CdHg2Te3 (010) (space group Imm2, no. 44), 13.8 Å film by r2SCAN -> valence band maximum below the vacuum level 5.24 eV
hexagonal rubidium antimonide (0001), 22.3 Å film by PBEsol -> valence band maximum below the vacuum level 2.12 eV; vs experiment: Rb3Sb (P63/mmc): ionisation energy = 2.2 eV (film, effective photoemission threshold of photocathode)